Calculated properties

| compound | space group | functional | remark | bulk modulus B [GPa] |
|---|---|---|---|---|
| GeBiSe3 | P-31m | MACE-MPA-0+D3(BJ) (machine-learned potential) | - | 30 |
| Sc6In2O | Fm-3m | MACE-MPA-0 (machine-learned potential) | - | 73 |
| AgPt5 | C2/m | DFT-HSE06 | - | 232 |
| W4Ru3 | R3m | DFT-PBEsol | - | 287 |
| Ag2CdPbTe4 | I-42m | SevenNet-l3i5 (machine-learned potential) | - | 29 |
| InGa3P3Sb | P3m1 | DFT-PBEsol | - | 67 |
| CaGeF4 | Amm2 | PET-MAD-S 1.6 (machine-learned potential) | - | 67 |
| SrBaAsCl | R3m | DFT-PBEsol | - | 30 |
| ScTiSnN | P63mc | MACE-MPA-0 (machine-learned potential) | - | 108 |
| NaAgTe | Cmme | PET-MAD-S 1.6+D3(BJ) (machine-learned potential) | - | 19 |
| Nb2WMo | Fm-3m | DFT-HSE06 | - | 246 |
| Ba2Ca2AgAu3Bi4 | Cm | PET-OMat-S (machine-learned potential) | - | 39 |
| Pd2PtTeS5 | Cm | rVV10 | - | 45 |
| ordered Sn0.0625Ge0.75Si0.1875 | P3m1 | DFT-PBEsol | - | 69 |
| MgZn2SeTe2 | P3m1 | DFT-PBEsol | - | 47 |
| SrAg2Se2 | P-3m1 | PET-OMat-S (machine-learned potential) | - | 49 |
| Ca2Pd3Ga | R-3m | DFT-HSE06 | - | 87 |
| ordered Cs0.5Rb0.5Li2Bi | Pmm2 | DFT (LDA) | - | 18 |
| AcZn2PAsN3 | Cm | PET-OMat-S (machine-learned potential) | - | 68 |
| V2MoFe | Fm-3m | DFT-PBEsol | - | 249 |
| In6N5As | P31m | PET-OMat-S (machine-learned potential) | - | 101 |
| IrPtCu | P4/nmm | DFT-HSE06 | - | 237 |
| LaZrSi3 | P63/mmc | PET-OMAD-S (machine-learned potential) | - | 99 |
| Mg2NiN2 | Fmmm | DFT-PBEsol | doubtful: it relaxed to a cell whose proportions differ from the given one's by over 8% | 124 |
| Y6Al2C | Fm-3m | DFT-PBEsol | - | 63 |
| La2NbAsO8 | I-4m2 | DFT-PBEsol | - | 115 |
| Pb3CdS4 | R-3m | PET-MAD-S 1.6 (machine-learned potential) | - | 61 |
| Sr2RuGa | R3m | SevenNet-l3i5 (machine-learned potential) | - | 26 |
| Fe2Pd5Pt | I4/mmm | SevenNet-l3i5 (machine-learned potential) | - | 192 |
| MgThI6 | P-31m | HSE06+D3(BJ) | - | 14 |
| YTaN2O | Ima2 | MACE-MPA-0 (machine-learned potential) | - | 191 |
| NaTlCdS2 | C2/m | PET-OMAD-S (machine-learned potential) | - | 29 |